| formula | case | theory | remark | min. principal dielectric constant (static) | middle eigenvalue of the static dielectric tensor | static dielectric constant κ along the highest-permittivity principal axis |
|---|---|---|---|---|---|---|
| perovskite phase of KTaO3 | (111) film at -2% biaxial strain, space group R-3m, pseudocubic axes a ≤ b ≤ c, single domain at 0 K and fixed strain | r2SCAN+rVV10 with PBEsol's Born charges and ε∞ | this method missed its lab check; the soft mode is very sensitive to the pseudopotentials | 95.7 | 95.7 | 139 |